First-principles data

Within MACE-MPA-0 (machine-learned potential), Ga6PN5 (P31m) (+0.5% biaxial strain in the (0001) plane) is found to have a strain energy Es of 0.519 meV per atom and a mean in-plane stress (negative in compression) of 1.250 GPa.